At the r2SCAN+rVV10 level, the etch step *RuO3 + *F → RuO3F(g) (the Ru is an adatom, and takes F from the terrace) on Ru(10-10) with 1.1 F per nm² on its terrace (0.92 nm² cell) (remark: r2SCAN+rVV10's magnetism here may be an artefact) shows a Bader charge of the reacting F atom at the transition state of -0.65 e.